Computed values

Within r²SCAN+rVV10, Bi2GaSbTe6 (Pm) is found to have a N(E) within ~0.2 eV of EF of 0.053 states/eV per atom.
Within DFT-r2SCAN, BaSnCu2P2 (P-3m1) is found to have a N(E) within ~0.2 eV of EF of 0.249 states/eV per atom.